Simulation summary

## Tl2NbOCl5 (I4mm)
r2SCAN+rVV10 results
minimum Nb–O interatomic distance: 1.72 Å
minimum Nb–Cl interatomic distance: 2.41 Å
minimum Tl–Cl interatomic distance: 3.39 Å

## hafnium manganese phosphide (Hf3Mn4P4) (Immm)
r2SCAN results
net magnetization: 0.00 μ_B/atom

## tantalum iron boride (Ta3Fe5B2) (P4/mbm)
r2SCAN results
N(EF): 0.29 per eV per atom

## K2AgAsCl6 (R-3)
r2SCAN+rVV10 results
energy above the hull (EAH): 10 meV/atom
cohesive energy per atom: 3.01 eV atom⁻¹
mass per unit volume: 3.04 g cm⁻³

## Ba2Pd3SnSb4 (P-4m2)
r2SCAN+rVV10 results
ε1 at 633 nm: 1.8
imaginary part of the dielectric function at 633 nm: 14

## C5H6N4OS (C2/c)
r2SCAN+rVV10 results
mean Bader atomic volume of carbon: 8.0 Å^3
mean Bader atomic volume of hydrogen: 3.3 Å^3
mean Bader atomic volume of oxygen: 20.4 Å^3
mean Bader atomic volume of nitrogen: 14.5 Å^3
mean Bader atomic volume of sulfur: 31.3 Å^3

## intermetallic Y3Ru2Sn (P4/mmm)
r2SCAN results
mean Bader atomic volume of yttrium: 15.3 Å^3
mean Bader atomic volume of ruthenium: 26.6 Å^3
mean Bader atomic volume of tin: 32.1 Å^3

## intermetallic Sr4IrAu (P4/mmm)
r2SCAN results
elastic tensor component C11: 54.6 GPa
elastic tensor component C12: 38.5 GPa
elastic tensor component C13: 12.9 GPa
elastic tensor component C33: 75.9 GPa
elastic tensor component C44: 6.7 GPa
elastic tensor component C66: 33.3 GPa

## magnesium cadmium sulfide (MgCdS2) (Pna21)
r2SCAN results
B0: 60 GPa

## Sb2TeS2 (R3m)
r2SCAN+rVV10 results
modulus of rigidity: 20.6 GPa
Young's modulus: 52.1 GPa
Poisson ratio: 0.26
mass per unit volume: 5.38 g cm⁻³
inverse volume compressibility: 33.0 GPa
universal anisotropy: 1.6

## intermetallic Y2CuAu (P21/m)
r2SCAN results
spectral extent of optical hyperbolicity: 0.00 eV
mean ε2 over 800–2500 nm (interband only, no Drude term): 43

## intermetallic Cr3MnIr12 (P4/mmm)
r2SCAN results
N(EF): 0.67 per eV per atom

## intermetallic IrPt2Zn8 (Immm)
r2SCAN results
ε1 at 633 nm: -3.8
imaginary part of the dielectric function at 633 nm: 18

## YRh4ZnIn2 (P4/mmm)
r2SCAN results
occupation n_5s per In atom: 1.1
centre of gravity of the occupied In 5s states with respect to the Fermi energy: -6.44 eV
occupation n_5p per In atom: 2.1
centre of gravity of the occupied In 5p states with respect to the Fermi energy: -3.32 eV

## AgBi2Se3Cl (P21/m)
r2SCAN+rVV10 shifted to the HSE06 gap results
refractive index in the long-wavelength limit: 3.57
optical dielectric constant: 12.7
n(589 nm): 4.71
birefringence in the long-wavelength limit: 0.519
589 nm birefringence: 1.303
energy at which direct absorption first reaches 1 per micrometre: 1.69 eV

## gadolinium osmium iridium silicide (GdOsIrSi2) (I-4m2)
r2SCAN results
magnitude of the Gd spin magnetic moment with spin-orbit coupling: 7.05 μ_B